Simulation summary

surface reaction NH3_ads → NH2_ads + H_ads on Mo(110) with 7.1 × 10¹⁴ cm⁻² of preadsorbed CO, surface cell area 1.12 nm²
functional: rev-vdW-DF2
remark: the layer rearranges into a higher form than its reference, and a lower one may exist
N-H distance in the transition state (breaking bond): 1.36 Å
magnitude of the transition state's imaginary frequency (rigid slab): 1304 cm-1
net Bader charge on the adsorbate in the transition state: -0.20 e
zero-point correction to the forward barrier: -0.18 eV

m-phase Hf0.5Zr0.5O2 (P21/c) containing indium at 3.12% and tantalum at 3.12% of all cations, fully relaxed Hf15Zr15InTaO64 supercell, one special quasi-random structure
functional: HSE06 on r²SCAN+rVV10 geometries
remark: not checked against measurements
highest filled level relative to the polar Pca21 phase's (aligned at the anions): 0.02 eV
lowest empty level relative to the polar Pca21 phase's (aligned at the anions): -0.11 eV

clean TiN(100) surface, reaction [C5H7O2]* + TiCl4 → Cl* + [C5H7O2]TiCl3* at a full inhibitor layer of acetylacetone (enol) (bound by Hacac → C5H7O2* + ½ H2; 3.4 per nm²), less one molecule per cell,, A = 1.78 nm², P = 10 Pa
functional: transition-state theory on optB88-vdW//r²SCAN+rVV10
remark: not checked against measurements; from a constrained structure, not a true saddle; the adsorbed precursor is ionized, so this holds only at about one per cell; the product can fall back, so it assumes a further step that takes 1 s; with estimated vibrations
log10 of the net rate per site in s⁻¹, ignoring competing reactions (150 °C): 0.3
log10 of the net rate per site in s⁻¹, ignoring competing reactions (250 °C): -2.3
log10 of the net rate per site in s⁻¹, ignoring competing reactions (350 °C): -4.0

H adatom on Ru(0001) precovered with 12.6 O atoms per nm², surface cell area 1.59 nm²
functional: rev-vdW-DF2
remark: this method missed its lab check on clean surfaces
formation energy (against H2(g)): -0.11 eV

polar orthorhombic (Pca21) Hf0.5Zr0.5O2 with In on 12.5% of the cation sites and compensating vacancies on 3.12% of the O sites, zero stress, single Hf14Zr14In4O62 SQS, lowest-energy unconstrained switching path found, 32 f.u. reversed
functional: r²SCAN+rVV10
volume per cation site (at the transition state): 33.70 Å³
calculated band gap (at the transition state): 3.95 eV

gas-phase dissociation OsCp2⁺ → OsCp + Cp⁺
functional: ωB97M-V//ωB97X-D3(BJ)
remark: not checked against measurements; a structure keeps a stray imaginary mode
dissociation energy at 0 K: 8.27 eV

gas-phase dissociative ionization e⁻ + HfCp(NMe2)3 → HfCp(NMe2)2 + NMe2⁺ + 2 e⁻
functional: PBE0-D3(BJ)//ωB97X-D3(BJ)
remark: not checked against measurements; a ground state's spin is unsure; the ion is taken intact, though it has a lower isomer
thermochemical threshold energy at 0 K: 12.42 eV

amorphous mixed oxide of indium, gallium and zinc in the atomic proportions 3:1:1, O atom (bonded to 2 In and 1 Ga; 3.87 Å from the defect) at an O vacancy holding one H (charge +1; as H on metal; the missing O was bonded to 2 In and 2 Zn; nearest metals Zn at 1.8 Å, In at 2.2 Å, Zn at 2.6 Å, In at 3.1 Å and Ga at 3.1 Å)
functional: HSE06 on r²SCAN geometries
remark: such values missed their lab check; a learned potential made the glass
quadrupole coupling C_Q of ¹⁷O: 3.40 MHz